DFT results

| Compound | Case | Method | Remark | Energy relative to N on the surface [eV] |
|---|---|---|---|---|
| N in a subsurface interstitial site of stepped Ir(211) | N coverage 5.5 atoms/nm² (4 per cell), most weakly bound atom at its most stable subsurface site within 2.15 Å of the surface, the rest staying adsorbed | BEEF-vdW on rescaled rev-vdW-DF2 geometries | the same calculation in rev-vdW-DF2 missed its lab check on pure metals; reference state: metastable, as a structure with two adatoms bonded lies lower | 1.73 |